Calculated properties

Formula & Space group & Theory & N(E_F) [per eV per atom] \\
\hline
ordered Sc2Mg0.5Zn2.5 & P4/mmm, no. 123 & DFT (r2SCAN) & 0.65 \\
Y10Sn3Te3 & P-62m & DFT (r2SCAN) & 0.54 \\
P2Rh5Y2 & P4/mmm, no. 123 & DFT (r2SCAN) & 0.36 \\
CaHf2Pd3 & P4/mmm, no. 123 & DFT (r2SCAN) & 0.62 \\
Au4Cu3 & C2/m, no. 12 & DFT (r2SCAN) & 0.28 \\
CuPuZrS4 & Imma & DFT (r2SCAN) & 0.21 \\
Y4Zn & C2/m, no. 12 & DFT (r2SCAN) & 0.82 \\
ILa5Pb3 & P6_3/mcm, no. 193 & DFT (r2SCAN) & 0.43 \\
Ag7Sc & Fm-3m, no. 225 & DFT (r2SCAN) & 0.29 \\
CuHf2Ir & P2_1/m, no. 11 & DFT (r2SCAN) & 0.47 \\
Ca2O6OsPb & R3, no. 146 & DFT (r2SCAN) & 0.38 \\
YAuGa & P-6m2 & DFT (r2SCAN) & 0.30 \\
Sc3NiIr2 & Cmmm & DFT (r2SCAN) & 0.42 \\
AgAu2Ba6Pt & R3, no. 146 & DFT (r2SCAN) & 0.64 \\
Cr2Se9V4 & C2/c, no. 15 & DFT (r2SCAN) & 0.31 \\
Ce2Ir3Si5 & Ibam, no. 72 & DFT (r2SCAN) & 0.57 \\
ordered Ba0.8125Ca0.1875 & Amm2, no. 38 & DFT (r2SCAN) & 0.50 \\
Mn6NiPt & P4/mmm, no. 123 & DFT (r2SCAN) & 0.42 \\
AuBaCa2La & P4/mmm, no. 123 & DFT (r2SCAN) & 1.05 \\
Rh2TiGa & I4/mmm & DFT (r2SCAN) & 0.27 \\
Ni3Rh4W & Pmma, no. 51 & DFT (r2SCAN) & 1.03 \\
P2Sn2Sr & R-3m, no. 166 & r2SCAN+rVV10 & 0.029 \\
SrPd6Ga4 & P-6m2 & DFT (r2SCAN) & 0.38 \\
Fe2Ge7U3 & Cmmm, no. 65 & DFT (r2SCAN) & 0.60 \\
Bi2Pd5Pt & Pbam, no. 55 & DFT (r2SCAN) & 0.93 \\
Ra2AmB6O12 & R-3 & DFT (r2SCAN) & 0.046 \\
KLiRu2O8 & C2/m & DFT (r2SCAN) & 0.59 \\
AgO8P2Pd2 & Fddd, no. 70 & DFT (r2SCAN) & 0.37 \\
Cs3RbCd2F9 & P-3m1 & DFT (r2SCAN) & 0.28 \\
PdRhS4V & Imma, no. 74 & DFT (r2SCAN) & 0.69 \\
Eu3Pd2Sn2 & Pbcm, no. 57 & DFT (r2SCAN) & 0.76 \\
CuPt5Y6 & Immm, no. 71 & DFT (r2SCAN) & 0.58 \\